Ba$_{2}$CaRuSe$_{6}$ (I4/m, #87)
functional: SevenNet-l3i5 (machine-learned potential)
volume: 28.4 Å³/atom

Y$_{2}$HfP$_{3}$ (P$\bar{3}$m1, #164)
functional: BEEF-vdW
volume: 20.9 Å³/atom